DFT-r2SCAN gives LiVIrGa in F-43m a conduction-band effective mass of 0.64 m_0. r2SCAN+rVV10 gives C17H20N2O in P1 a conduction-band effective mass of 6.30 m_0. DFT-r2SCAN gives AlLi₄O₆Sb in C2 a conduction-band effective mass of 0.66 m_0. r2SCAN+rVV10 predicts that C₅H₅CdIN₆O in P2₁/c has a conduction-band effective mass of 8.50 m_0.